| formula | space group | method | states at the Fermi level [per eV per atom] |
|---|---|---|---|
| Pd8CuP2 | C2/m | DFT-r2SCAN | 0.42 |
| orthorhombic Cr7C3 | - | DFT-r2SCAN | 0.66 |
| LaAg2Zn4 | #139 | DFT-r2SCAN | 0.30 |
| Hf3Pd12Al | #123 | DFT-r2SCAN | 0.11 |
| V4CNS2 | #164 | DFT-r2SCAN | 0.94 |
| Th2Ru2Tl | #65 | DFT-r2SCAN | 0.69 |
| Mg3AgAu2 | #123 | DFT-r2SCAN | 0.28 |
| Zr3Fe8Al | #160 | DFT-r2SCAN | 0.47 |
| LaPd2O4 | #88 | DFT-r2SCAN | 0.54 |
| TiPtP | Pnma | DFT-r2SCAN | 0.22 |
| Cu3Se2Cl2 | P2/m | DFT-r2SCAN | 0.38 |
| La2Pt3Sn5 | #36 | DFT-r2SCAN | 0.23 |